Simulation summary

Compound	Symmetry	Theory	Remark	Result
GeSiSe3	P21/c	optB86b-vdW	-	formation energy per atom -0.31 eV/atom
Fe8Ga	R-3	r²SCAN	34% if the elements aren't told apart	Wulff area ratio A_{hkl}/A_total for the dominant form 18 %
Ag2TeS3	Cc	DD-r2SCANH with spin-orbit coupling	-	DD-r2SCANH minimum direct gap minus fundamental gap 0.00 eV
BiHgO2Cl	P21/m	r2SCAN+rVV10	-	calculated Eg 2.38 eV
melilite-type Ca2ZnSi2O7	-	r²SCAN	-	calculated smallest valence-to-conduction band separation at the same k-point 5.02 eV
CaScBi	I4/mmm	r2SCAN+rVV10	-	density ρ 5.69 g cm⁻³; E_hull (compound itself excluded from the hull) -5 meV/atom; cohesive energy of the solid 3.82 eV/atom; D(EF) 0.46 per eV per atom
AgZn2InPo4	I-42m	r2SCAN+rVV10	-	V/N 33.8 A^3/atom
ZnAl2GeN4	I-42m	a calculation of effective masses (r2SCAN on HSE06's structure, without spin-orbit coupling)	-	energy separation between the CBM and the opposite-spin conduction band edge 0.00 eV; energy separation to the next conduction band at the CBM 0.74 eV; smallest separation ΔE_min to the next band for near-edge hole states 0.00 eV; lowest hole effective mass in any crystal direction 1.09 m_e; largest principal effective mass of holes 1.62 m_e; splitting between the spin-up and spin-down valence band maxima 0.00 eV
PdPb2(1 1 0) surface	I4/mcm	RPA, on RPBE's structures	-	RPA adsorption energy of H 0.20 eV; adsorption energy of CO in the random phase approximation -0.25 eV; RPA adsorption energy of H relative to that of CO 0.44 eV
ZrTeSe	P3m1	HSE	-	V/N 30.6 A^3/atom
LaVO4	P21/c	HSE	-	calculated smallest valence-to-conduction band separation at the same k-point 5.25 eV
WAlGe	P3212	r2SCAN+rVV10	-	elongation of the equilibrium crystal shape 1.12; flatness of the Wulff construction 1; surface energy weighted by Wulff facet area fractions 2.23 J/m2; E_form (5 nm NP) 0.170 eV/atom; equilibrium crystal shape (ECS) sphericity Ψ 0.96
LaPd5Si3	Cmcm	r²SCAN	-	density ρ 8.13 g cm⁻³; E_hull (compound itself excluded from the hull) 26 meV/atom; cohesive energy of the solid 5.08 eV/atom; D(EF) 0.33 per eV per atom
CuSi2P3(0 1 0) surface	Cc	r2SCAN+rVV10	-	EA (semi-local DFT) 4.45 eV; semilocal IP 4.93 eV
LN-type ZnSnO3	-	r²SCAN	-	donor level depth EC − ED (hydrogenic model) 15.8 meV; hydrogenic donor radius 29.8 Å; static dielectric constant for point-charge screening 15.3
SrTeS3	Pna21	r2SCAN+rVV10, without spin-orbit coupling, at 300 K	-	electron density-of-states effective mass 0.82 m_e; hole density-of-states effective mass 0.47 m_e